Calculated properties

Task: estimate the r²SCAN result for SrPt3Al2 (P6/mmm).
Answer: ρ_calc 11.03 g/cm³, cohesion energy 5.44 eV per atom and electronic DOS g(E_F) 0.224 per eV per atom

Q: What does r²SCAN+U+rVV10 give for NiCrO4 (R-3)?
A: The ρ_calc is 3.99 g/cm³ and the energy above the convex hull of competing phases is 85 meV per atom.